When Ga at the Σ3 (110) twist grain boundary in bcc Mo (one solute atom per 0.84 nm²) is calculated with r²SCAN (remark: only its sign was checked against measurements), the Rice-Wang change in the work of separation per solute atom (negative if embrittling) (solute at its most stable site on either fracture surface) is -1.10 eV and the change in the work of separation per area (solute at its most stable site on either fracture surface) is -0.21 J/m².